Calculations on SrGeCl6 (space group No. 225) with PBEsol yield a mean atomic volume of 34.0 Å3/atom. With PET-MAD-S 1.6 (machine-learned potential), we obtain for Ga5C3N (space group No. 186) a mean atomic volume of 12.2 Å3/atom. With HSE06, we obtain for MgAs4O8 (space group No. 2) (remark: doubtful: it relaxed to a cell whose proportions differ from the given one's by over 8%) a calculated band gap of 2.68 eV. Calculations on HgMg2BN3 (space group No. 194) with PET-OMat-S (machine-learned potential) yield a softest optical mode frequency at q = 0 (negative if unstable) of 30.97 cm^-1.